## Co3Pd, slab cut parallel to the (0001) plane, about 8 Å thick, with W for the outermost Pd
DFT-HSE06 results
magnetization M: 1.33 μB per atom

## (001) V4CuTe8 surface (F-43m, #216), 16.1 Å film
DFT-HSE06 results
remark: doubtful: the cells may be in different spin or electronic states, so their differences needn't come from the stated change
magnetization M: 0.54 μB per atom

## (100) CoPdNi2 surface (I-4m2, #119), 8.9 Å film
rMS-RPBEl results
magnetization M: 0.94 μB per atom

## (0001) NbCo2Ni surface (R-3m, #166), 12.3 Å film
DFT-r2SCAN results
magnetization M: 0.29 μB per atom

## Zn2Cr3O8 (C2/m), (100) surface, 9.5 Å film
DFT (LDA) results
magnetization M: 0.46 μB per atom

## Mn2IrAl (F-43m, #216)
SCAN+rVV10 results
magnetization M: 2.00 μB per atom

## (010) AgNi2GaF8 surface (Cmmm, #65), 10.1 Å film
DFT-PBEsol results
magnetization M: 0.33 μB per atom

## Pd2Ni (Immm), (110) surface, 10.8 Å film
DFT-HSE06 results
magnetization M: 0.58 μB per atom

## Co3PtAl4 (Im-3m, #229)
DFT-r2SCAN results
magnetization M: 0.24 μB per atom

## Cu2MoCl6 (R3, #146), atomically thin sheet, 1 layer
rVV10 results
magnetization M: 0.22 μB per atom

## LaCrF6 (Fm-3m, #225)
DFT-HSE06 results
magnetization M: 0.38 μB per atom

## Ni3Cu4 (C2/m), (001) surface, 5.2 Å film
DFT-r2SCAN results
magnetization M: 0.31 μB per atom

## TbNiSb2 (P4/nmm, #129)
DFT-HSE06 results
magnetization M: 1.51 μB per atom

## (110) CoNiSi surface (Pnma, #62), 5.9 Å film
DFT-HSE06 results
magnetization M: 0.57 μB per atom

## Rh3CoGa4 (P4/mmm, #123)
DFT-PBEsol results
magnetization M: 0.05 μB per atom

## inverse Heusler Fe2CoSi (F-43m), (110) surface, 3.9 Å film
r2SCAN+rVV10 results
magnetization M: 1.79 μB per atom

## YMn2Ga4 (I4/mmm, #139)
TM results
magnetization M: 0.69 μB per atom

## Ca3MnGa3Ge2, slab cut parallel to the (10-10) plane, about 12 Å thick (on the ordered crystal's own axes), with Mg for the outermost Ca
DFT-PBEsol results
magnetization M: 0.35 μB per atom

## (110) Heusler MnRu2Ga surface, 8.4 Å film
DFT-r2SCAN results
remark: not the ground state; doubtful
magnetization M: 0.66 μB per atom

## MnAu3, slab cut parallel to the (100) plane, about 8 Å thick, with Pd for the outermost Au
WC results
magnetization M: 1.16 μB per atom

## Mn4Fe2PtNi3 (P4mm, #99)
HISS results
remark: doubtful: the run may have ended in a false, metastable or unconverged electronic or spin state
magnetization M: 2.11 μB per atom

## (10-11) Rh4Ni surface (R-3m, #166), 9.2 Å film
DFT-r2SCAN results
magnetization M: 0.42 μB per atom

## (001) MoSn2O6 surface (P42/mnm, #136), 14.6 Å film
HISS results
magnetization M: 0.07 μB per atom

## (010) CoCrAs2 surface (Pmn21, #31), 10.7 Å film
DFT-r2SCAN results
magnetization M: 0.73 μB per atom